DFT results

We ran r2SCAN+U on RaLa2Mn2O7 in I4/mmm and found that its volume is 14 Å³/atom.

When Tl$_5$LaSe$_4$ in C2/m is calculated with r2SCAN+rVV10, the electron density of states mass is 0.90 m_e, the effective density of conduction states at 300 K is 2.1e+19 per cm³, the distance to the next conduction band is 0.86 eV, the hole mass is 0.35 m_e, the hole density of states mass is 0.46 m_e and the effective density of valence states at 300 K is 7.8e+18 per cm³.

When C$_{12}$H$_{10}$Br$_3$N$_3$O$_2$ in P-1 is calculated with HSE06, the calculated least direct gap is 2.02 eV and the calculated band gap with spin-orbit coupling is 1.95 eV.

We ran r2SCAN on Y4CoCu3 in Pmm2 and found that its nearest neighbours (Cu–Cu) is 2.62 Å, its nearest neighbours (Co–Cu) is 2.66 Å, its nearest neighbours (Y–Co) is 2.83 Å and its nearest neighbours (Y–Cu) is 2.84 Å.

We ran r2SCAN+rVV10 on K$_3$NpPu$_3$Se$_8$ in R-3m and found that its calculated least direct gap is 0.50 eV.

We ran r2SCAN+rVV10 on PdTeI$_6$ in C2/m and found that its nearest neighbours (Pd–I) is 2.65 Å and its nearest neighbours (Te–I) is 2.93 Å.

When BPS4 in I222 is calculated with r2SCAN+rVV10 shifted to the HSE06 gap, the refractive index at long wavelengths is 2.17, the electronic permittivity is 4.71, the refractive index at 589 nm is 2.24, the birefringence at long wavelengths is 0.334, the birefringence at 589 nm is 0.366 and the Abbe number is 22.

We ran r2SCAN+U+rVV10 shifted to the HSE06 gap on MnInCl6 in C2 and found that its refractive index at 589 nm (at 45° from c) is 1.95, its refractive index at 589 nm (along b) is 1.99 and its refractive index at 589 nm (at 28° from a) is 2.26.

We ran r2SCAN on CaLa$_2$YRh in P4/mmm and found that its resistivity times mean free path along worst axis is 19.2 ×10⁻¹⁶ Ω m².

We ran r2SCAN on Er$_5$Pd$_2$In$_4$ in Pbam and found that its nearest neighbours (Er–Pd) is 2.80 Å, its nearest neighbours (Pd–In) is 2.92 Å and its nearest neighbours (Er–In) is 3.18 Å.

We ran r2SCAN on Ag$_3$NbO$_4$ in Pmn2$_1$ and found that its electron density of states mass is 1.6 m_e, its effective density of conduction states at 300 K is 5e+19 per cm³, its distance to the next conduction band is 1.58 eV, its hole mass is 2.7 m_e, its hole density of states mass is 4.6 m_e and its effective density of valence states at 300 K is 2.5e+20 per cm³.

We ran HSE06 on CaZnF$_5$ in C2/c and found that its sizes of the largest moments within atomic spheres (Zn) is 0.34 μB and its sizes of the largest moments within atomic spheres (F) is 0.20 μB.

We ran r2SCAN on MgZrRh in Pnma and found that its field gradient Vzz (Mg) is 0.90 ×10²¹ V/m², its field gradient's asymmetry (Mg) is 0.91, its quadrupole coupling size (Mg) is 4.33 MHz, its highest NQR line (Mg) is 1.16 MHz, its field gradient Vzz (Zr) is 4.39 ×10²¹ V/m² and its field gradient's asymmetry (Zr) is 0.11.

When Sr$_3$MgIn in Cmcm is calculated with r2SCAN, the colour CIELAB (L*) is 78, the colour CIELAB (a*) is 2, the colour CIELAB (b*) is -2 and the colour CIELAB (C*) is 3.

When Ca$_2$CuAu$_3$Ge$_4$ in P-4m2 is calculated with r2SCAN, the states at the Fermi level is 0.33 per eV per atom.

When Na2MnSc2S6 in C2/m is calculated with r2SCAN, the electron mass (at 9° from [101]) is 1.8 m_e, the electron mass (along b) is 1.8 m_e and the electron mass (at 3° from [10−1]) is 7.7 m_e.

When SrMg$_{11}$Au in C2/m is calculated with r2SCAN, the field gradient Vzz (Sr) is 1.24 ×10²¹ V/m², the field gradient's asymmetry (Sr) is 0.02, the quadrupole coupling size (Sr) is 9.15 MHz and the highest NQR line (Sr) is 1.52 MHz.

When NaYNiWO6 in P21 is calculated with r2SCAN+U, the bulk modulus is 150 GPa.

We ran r2SCAN on V3Al2C in P4132 (remark: metallic, and in good metals electrons carry most of the heat) and found that its bulk over shear modulus is 1.53, its longitudinal sound speed is 8.68 km/s, its transverse sound speed is 5.13 km/s, its mean sound speed is 5.69 km/s, its Debye temperature is 736 K and its minimum lattice thermal conductivity is 2.0 W/(m K).

We ran r2SCAN+rVV10 on CsTlCuCl$_6$ in C2 and found that its effective density of valence states at 300 K is 2e+20 per cm³, its distance to the next valence band of its spin is 0.39 eV and its distance to the valence top of the other spin is 0.15 eV.

When Ba$_2$RhPtGa$_6$ in R-3m is calculated with r2SCAN, the states at Fermi level with spin-orbit coupling is 0.38 per eV per atom.

We ran r2SCAN+rVV10 on VMo2Se2S4 in P3m1 and found that its mean electron mass is 0.75 m_e.

We ran r2SCAN + SOC on KP$_4$N$_7$ in Pmn2$_1$ and found that its valence spin splitting is 0.00 meV and its conduction spin splitting is 0.00 meV.

When La$_6$FeGe$_2$S$_{14}$ in P3 is calculated with r2SCAN, the effective density of valence states at 300 K is 2.4e+20 per cm³, the distance to the next valence band of its spin is 0.99 eV and the distance to the valence top of the other spin is 0.67 eV.

When Fe2GaCl8 in Cm is calculated with r2SCAN+U+rVV10, the electron mass (along c) is 4.7 m_e and the electron mass (along b) is 19 m_e.

When CrF$_5$ in P2$_1$2$_1$2$_1$ is calculated with r2SCAN+U+rVV10, the distance to the next valence band of its spin is 0.00 eV.

When AgPd4O8 in R-3m is calculated with HSE06, the calculated band gap is 0.0 eV.

We ran r2SCAN on Na$_2$Cr$_2$AsSe$_6$ in C2/m and found that its electron mass (along a) is 1.5 m_e, its electron mass (along b) is 1.9 m_e and its electron mass (normal to the ab plane) is 2.2 m_e.

When Ba4SrCa2 in R-3m is calculated with r2SCAN, the quadrupole coupling size (Ca) is 0.877 MHz and the highest NQR line (Ca) is 0.188 MHz.

We ran r2SCAN+U on rhombohedral Fe1 Ni2 O6 Sn1 in R3, No. 146 and found that its electrons per atom (filled shells, Sn 5p) is 0.9, its band centre from the Fermi level (filled shells, Sn 5p) is -4.82 eV, its electrons per atom (filled shells, O 2p) is 5.1 and its band centre from the Fermi level (filled shells, O 2p) is -3.39 eV.

We ran r2SCAN on BaNiCrS$_3$ in Cmcm and found that its states at the Fermi level per eV per atom of its element (Ba 5d) is 0.13, its states at the Fermi level per eV per atom of its element (Ni 3d) is 1.03, its states at the Fermi level per eV per atom of its element (Cr 3d) is 0.40 and its states at the Fermi level per eV per atom of its element (S 3p) is 0.19.

We ran r2SCAN on PdPtSn$_2$ in P2$_1$/m and found that its calculated band gap with spin-orbit coupling is 0.00 eV.